First-principles data

## Cu<sub>6</sub>La<sub>4</sub>MgS<sub>10</sub> in P-1
r2SCAN meta-GGA results
∂E<sub>g</sub>/∂p: 1.0 meV/GPa
calculated band-gap deformation potential dE_g/d ln V: -0.08 eV
calculated logarithmic volume derivative of the minimum direct bandgap: -0.66 eV
bulk modulus B: 78.1 GPa

## CsErS<sub>4</sub>Si in P2<sub>1</sub>2<sub>1</sub>2<sub>1</sub>
r2SCAN+rVV10 results
remark: 4f levels left out
∂E<sub>g</sub>/∂p: -31.0 meV/GPa
calculated band-gap deformation potential dE_g/d ln V: 0.90 eV
calculated logarithmic volume derivative of the minimum direct bandgap: 1.03 eV
bulk modulus B: 29.1 GPa

## thiospinel CuFeRh<sub>4</sub>S<sub>8</sub>
r2SCAN meta-GGA results
∂E<sub>g</sub>/∂p: -8.7 meV/GPa
calculated band-gap deformation potential dE_g/d ln V: 1.00 eV
calculated logarithmic volume derivative of the minimum direct bandgap: 1.11 eV
d(log moment)/d(log volume): 0.32
bulk modulus B: 115 GPa

## BiGaO<sub>3</sub> in R-3
r2SCAN+rVV10 results
∂E<sub>g</sub>/∂p: -68.8 meV/GPa
calculated band-gap deformation potential dE_g/d ln V: 1.85 eV
calculated logarithmic volume derivative of the minimum direct bandgap: 1.50 eV
bulk modulus B: 26.8 GPa

## AgO<sub>7</sub>P<sub>2</sub>Pd in C2
r2SCAN meta-GGA results
∂E<sub>g</sub>/∂p: -0.3 meV/GPa
calculated band-gap deformation potential dE_g/d ln V: 0.03 eV
calculated logarithmic volume derivative of the minimum direct bandgap: -0.23 eV
d(log moment)/d(log volume): 0.64
bulk modulus B: 111 GPa

## As<sub>4</sub>S<sub>15</sub>Sr<sub>9</sub> in R3m
r2SCAN+rVV10 results
∂E<sub>g</sub>/∂p: -22.9 meV/GPa
calculated band-gap deformation potential dE_g/d ln V: 0.97 eV
calculated logarithmic volume derivative of the minimum direct bandgap: 0.65 eV
bulk modulus B: 42.1 GPa

## ZnTiF6·6H2O in R-3
r2SCAN+rVV10 results
∂E<sub>g</sub>/∂p: -4.2 meV/GPa
calculated band-gap deformation potential dE_g/d ln V: 0.04 eV
calculated logarithmic volume derivative of the minimum direct bandgap: 0.06 eV
bulk modulus B: 8.4 GPa

## BiO<sub>4</sub>Ta in Pnna
r2SCAN meta-GGA results
∂E<sub>g</sub>/∂p: 14.7 meV/GPa
calculated band-gap deformation potential dE_g/d ln V: -1.54 eV
calculated logarithmic volume derivative of the minimum direct bandgap: -1.74 eV
bulk modulus B: 105 GPa

## K2Zr(BO3)2 in R-3m
r2SCAN meta-GGA results
∂E<sub>g</sub>/∂p: 16.3 meV/GPa
calculated band-gap deformation potential dE_g/d ln V: -1.02 eV
calculated logarithmic volume derivative of the minimum direct bandgap: -1.02 eV
bulk modulus B: 62.5 GPa

## La<sub>2</sub>S<sub>2</sub>Te in P-3m1
r2SCAN+rVV10 results
∂E<sub>g</sub>/∂p: -1.7 meV/GPa
calculated band-gap deformation potential dE_g/d ln V: 0.10 eV
calculated logarithmic volume derivative of the minimum direct bandgap: 0.24 eV
bulk modulus B: 58.7 GPa

## 3R-Se<sub>2</sub>W
r2SCAN+rVV10 results
∂E<sub>g</sub>/∂p: -90.7 meV/GPa
calculated band-gap deformation potential dE_g/d ln V: 3.40 eV
calculated logarithmic volume derivative of the minimum direct bandgap: -0.99 eV
bulk modulus B: 37.5 GPa
expt.: Se2W (P63/mmc): bulk modulus 72 GPa

## BaLa<sub>2</sub>O<sub>14</sub>Te<sub>5</sub> in C2/c
r2SCAN meta-GGA results
∂E<sub>g</sub>/∂p: -67.7 meV/GPa
calculated band-gap deformation potential dE_g/d ln V: 3.22 eV
calculated logarithmic volume derivative of the minimum direct bandgap: 2.89 eV
bulk modulus B: 47.5 GPa